CsTcF5 (space group Imma)
functional: hybrid DFT (HSE06)
calculated smallest direct band-gap energy E_g,dir: 3.55 eV

Mn₃Sn₃Te₂O₁₆ (space group Cm, no. 8)
functional: hybrid DFT (HSE06)
calculated smallest direct band-gap energy E_g,dir: 1.48 eV
calculated E_g (with SOC): 1.44 eV

C₁₄H₁₈Ag₂Br₄N₂ (space group P2₁/c, no. 14)
functional: hybrid DFT (HSE06)
calculated smallest direct band-gap energy E_g,dir: 3.10 eV
calculated E_g (with SOC): 2.98 eV

FrCdCmSe3 (space group Cmcm)
functional: hybrid DFT (HSE06)
calculated smallest direct band-gap energy E_g,dir: 2.88 eV
calculated E_g (with SOC): 2.69 eV

monoclinic Na₄P₄O₁₂·4H₂O
functional: DFT (r2SCAN)
calculated smallest direct band-gap energy E_g,dir: 6.01 eV

PrAlH₆ (space group R3̄m, no. 166)
functional: hybrid DFT (HSE06)
remark: 4f levels left out
calculated smallest direct band-gap energy E_g,dir: 3.79 eV

SrTe₂ (space group Pnma, no. 62)
functional: hybrid DFT (HSE06)
calculated smallest direct band-gap energy E_g,dir: 1.06 eV
calculated E_g (with SOC): 0.79 eV
calculated E_g^dir (with SOC): 0.81 eV

Rb₂NaGeBr₅ (space group Cmc2₁, no. 36)
functional: r2SCAN+rVV10
calculated smallest direct band-gap energy E_g,dir: 2.77 eV

Na₃Ho₂ScSe₆ (space group C2/m, no. 12)
functional: hybrid DFT (HSE06)
remark: 4f levels left out
calculated smallest direct band-gap energy E_g,dir: 3.05 eV

InCrF₅ (space group Immm, no. 71)
functional: r2SCAN+U
calculated smallest direct band-gap energy E_g,dir: 1.87 eV

Ce₃PdS₆ (space group Cmc2₁, no. 36)
functional: DFT (r2SCAN)
calculated smallest direct band-gap energy E_g,dir: 0.32 eV

V2WBr12 (space group C2/m)
functional: hybrid DFT (HSE06)
calculated smallest direct band-gap energy E_g,dir: 1.62 eV
calculated E_g (with SOC): 1.56 eV

NaCeCu2Cl8 (space group P-1)
functional: hybrid DFT (HSE06)
calculated smallest direct band-gap energy E_g,dir: 0.93 eV

ScMoO₄Cl (space group P4/nmm, no. 129)
functional: hybrid DFT (HSE06)
calculated smallest direct band-gap energy E_g,dir: 4.49 eV
calculated E_g (with SOC): 4.35 eV

Rb₂Mg₃O₄ (space group C2/c, no. 15)
functional: hybrid DFT (HSE06)
calculated smallest direct band-gap energy E_g,dir: 4.63 eV
calculated E_g (with SOC): 4.60 eV

LiAg₄Cl₅ (space group P3m1, no. 156)
functional: hybrid DFT (HSE06)
calculated smallest direct band-gap energy E_g,dir: 2.50 eV
calculated E_g (with SOC): 2.45 eV

lutetium thiophosphate (space group P2₁/c, no. 14)
functional: hybrid DFT (HSE06)
calculated smallest direct band-gap energy E_g,dir: 3.13 eV
calculated E_g (with SOC): 3.13 eV

Ca₂LaMoO₆ (space group P2₁/c, no. 14)
functional: hybrid DFT (HSE06)
calculated smallest direct band-gap energy E_g,dir: 1.64 eV

RaZrO₃ (space group Pm3̄m, no. 221)
functional: hybrid DFT (HSE06)
calculated smallest direct band-gap energy E_g,dir: 4.84 eV
calculated E_g (with SOC): 4.65 eV
calculated E_g^dir (with SOC): 4.68 eV

Li₃NiMn₃O₈ (space group P1̄, no. 2)
functional: hybrid DFT (HSE06)
calculated smallest direct band-gap energy E_g,dir: 2.61 eV

NaNpH₂Cl₈ (space group P1̄, no. 2)
functional: hybrid DFT (HSE06)
calculated smallest direct band-gap energy E_g,dir: 2.65 eV

Fr₂KBiF₆ (space group Fm3̄m, no. 225)
functional: hybrid DFT (HSE06)
calculated smallest direct band-gap energy E_g,dir: 6.43 eV
calculated E_g (with SOC): 5.36 eV
calculated E_g^dir (with SOC): 5.47 eV

AgInTiS₃ (space group Cmcm, no. 63)
functional: hybrid DFT (HSE06)
calculated smallest direct band-gap energy E_g,dir: 0.42 eV
calculated E_g (with SOC): 0.42 eV
calculated E_g^dir (with SOC): 0.42 eV

FrReF₈ (space group P4/nmm, no. 129)
functional: hybrid DFT (HSE06)
calculated smallest direct band-gap energy E_g,dir: 3.71 eV
calculated E_g (with SOC): 3.31 eV
calculated E_g^dir (with SOC): 3.31 eV

Cs₂TaSI₅ (space group I4mm, no. 107)
functional: hybrid DFT (HSE06)
calculated smallest direct band-gap energy E_g,dir: 1.78 eV
calculated E_g (with SOC): 1.49 eV
calculated E_g^dir (with SOC): 1.55 eV

Cs3Pb2Br4Cl3 (space group Imm2)
functional: hybrid DFT (HSE06)
calculated smallest direct band-gap energy E_g,dir: 2.74 eV
calculated E_g (with SOC): 1.82 eV
calculated E_g^dir (with SOC): 1.82 eV

CaWO₄·2H₂O (space group C2/c, no. 15)
functional: r2SCAN+rVV10
calculated smallest direct band-gap energy E_g,dir: 5.49 eV
calculated E_g (with SOC): 5.47 eV

BaSrTa₂O₇ (space group Immm, no. 71)
functional: hybrid DFT (HSE06)
calculated smallest direct band-gap energy E_g,dir: 4.21 eV
calculated E_g (with SOC): 3.74 eV
calculated E_g^dir (with SOC): 4.16 eV

Tl₂PuO₂F₄ (space group C2/m, no. 12)
functional: hybrid DFT (HSE06)
calculated smallest direct band-gap energy E_g,dir: 3.27 eV

NaCd₂Zn₂As₃ (space group R3̄m, no. 166)
functional: hybrid DFT (HSE06)
calculated smallest direct band-gap energy E_g,dir: 0.43 eV
calculated E_g (with SOC): 0.32 eV
calculated E_g^dir (with SOC): 0.32 eV

GdYCF₂ (space group P3m1, no. 156)
functional: hybrid DFT (HSE06)
calculated smallest direct band-gap energy E_g,dir: 1.93 eV

NdSm3Cu2O8 (space group P4mm)
functional: DFT (r2SCAN)
remark: 4f levels left out
calculated smallest direct band-gap energy E_g,dir: 0.85 eV